formula  space group  case  functional  average DOS within approximately ±0.4 eV of the Fermi level [states/eV per atom]
C54 titanium disilicide  Fddd, No. 70  Lu_Ti defect, 1 out of 12  rMS-RPBEl  0.378
Pd5Si  Cmcm, No. 63  neutral Va_Pd defect (next to 10 Pd and 3 Si), supercell size: 36 atoms  DFT-PBEsol  0.732
Co5Se8  I-4m2, No. 119  -  DFT-r2SCAN  0.559
Au2Cu2Sn  I4mm  Pd substituting for Au (10-fold site), 1 in 10  r2SCAN+SOC  0.310